{"formula": "Ga4SiS4", "sg": "Pa-3", "xc": "r2SCAN+rVV10", "formation energy [eV per atom]": -0.67}
{"formula": "rhodium telluride RhTe3", "sg": "C2/m, No. 12", "xc": "r2SCAN+D4, from the Fermi surface", "mean plasma frequency [eV]": 2.71}
{"formula": "rubidium silver oxide Rb3AgO", "sg": "P6_3/mmc, No. 194", "xc": "hybrid DFT (HSE06)", "computed least direct gap [eV]": 1.93, "density [g/cm³]": 3.17, "energy above competing phases [meV/atom]": 40}
{"formula": "rubidium zinc telluride Rb6ZnTe4", "sg": "P6_3mc, No. 186", "xc": "r2SCAN+rVV10", "formation energy [eV per atom]": -1.13}
{"formula": "Heusler Pd2MnIn", "xc": "DFT (r2SCAN)", "density [g/cm³]": 9.80, "energy above competing phases [meV/atom]": -4, "cohesive energy [eV/atom]": 4.02, "states at Fermi level [per eV per atom]": 0.41}
{"formula": "zinc silicon diarsenide (ZnSiAs2)", "sg": "Pna2_1, No. 33", "xc": "DFT (r2SCAN)", "density [g/cm³]": 4.70, "cohesive energy [eV/atom]": 3.24, "measured": "ZnSiAs2 (chalcopyrite, I-42d): density = 4.69 g/cm³ (pycnometric)"}
{"formula": "NaBi(CO3)2", "sg": "Pmc21", "xc": "hybrid DFT (HSE06)", "volume [Å³ per atom]": 12.2}
{"formula": "Na2Sn2O3", "sg": "C2", "xc": "r2SCAN, of the electrons alone, at long wavelengths", "refractive index": 2.216, "birefringence": 0.312}